1. wurtzite ZnO(10-10) bearing 11.9 F per nm² after fluorination, Xe atom (in FXe; bonded to F, and to O of the surface) of reacted XeF2 (split into FXe (on O) and F (on Zn)), adsorbate coverage of 0.75 per nm²: r2SCAN ΔSCF on r2SCAN+rVV10 geometries (remark: not checked against measurements; the surface is metastable, as it has a lower form; other products may be lower; less sure, as electrons probably drifted into a level that the hole pulls down) shift in Xe 3d5/2 core ionisation energy relative to xenon attached to 2 F in XeF2 gas -1.51 eV, electronic relaxation part of the xenon 3d5/2 XPS shift, referenced to Xe attached to 2 F in XeF2 vapour -2.10 eV